| formula | symmetry | system | functional | remark | electronic DOS in a window of about ±0.2 eV centered on the Fermi energy [states/eV per atom] |
|---|---|---|---|---|---|
| CaCuOS | Pmmm | at 15 GPa | GGA-PBEsol | doubtful | 0.232 |